First-principles data

We ran LAK on r2SCAN geometries on an H atom (neighbours In at 1.88 Å (which has 5 O), In at 2.07 Å (5 O); nearest O at 2.62 and 2.75 Å) at an O vacancy holding two H (charge 0; as two H on metals; the missing O was bonded to 1 In and 2 Zn; nearest metals Zn at 2.2 Å, In at 2.2 Å, Zn at 2.4 Å, In at 2.9 Å and Zn at 3.2 Å) in amorphous In-Ga-Zn oxide (In:Ga:Zn = 2:1:3) (remark: such values missed their lab check, which had only other elements; a learned potential made the glass) and found that its quadrupole coupling C_Q of ²H is 0.034 MHz and its field-gradient asymmetry η is 0.83.
We ran LAK on r2SCAN geometries on an H atom (neighbours Zn at 1.77 Å (which has 3 O), Zn at 1.84 Å (3 O), Zn at 1.84 Å (3 O); nearest O at 2.92 and 2.97 Å) at an O vacancy holding one H (charge +1; as H on metal; the missing O was bonded to 1 Ga and 3 Zn; nearest metals Zn at 1.7 Å, Zn at 1.9 Å, Zn at 2.2 Å, Ga at 2.9 Å and Zn at 2.9 Å) in amorphous mixed oxide of indium, gallium and zinc in the atomic proportions 1:3:6 (remark: such values missed their lab check, which had only other elements; a learned potential made the glass) and found that its quadrupole coupling C_Q of ²H is -0.041 MHz and its field-gradient asymmetry η is 0.55.
When an H atom (neighbours Ga at 1.64 Å (which has 3 O), In at 1.92 Å (5 O); nearest O at 2.66 and 2.77 Å) at an O vacancy holding one H (charge +1; as H on metal; the missing O was bonded to 2 In and 1 Ga; nearest metals Ga at 1.6 Å, In at 2.1 Å, In at 2.9 Å, In at 3.1 Å and Ga at 3.2 Å) in amorphous mixed oxide of indium, gallium and zinc in the atomic proportions 4:2:3 is calculated with r2SCAN (remark: such values missed their lab check, which had only other elements; a learned potential made the glass), the quadrupole coupling C_Q of ²H is 0.076 MHz and the field-gradient asymmetry η is 0.20.
When an H atom (of a hydroxyl; nearest O at 0.987 and 1.88 Å; its O has Zn at 2.04 Å (which has 4 O), Zn at 2.09 Å (5 O), In at 2.15 Å (6 O)) at interstitial H (charge +1; as a hydroxyl; nearest metals Zn at 2.4 Å, Zn at 2.5 Å, Zn at 2.6 Å, In at 2.7 Å and Zn at 2.9 Å) in non-crystalline InGaZnO4 is calculated with LAK on r2SCAN geometries (remark: such values missed their lab check, which had only other elements; a learned potential made the glass; includes a lasting rearrangement of the glass), the quadrupole coupling C_Q of ²H is 0.225 MHz and the field-gradient asymmetry η is 0.03.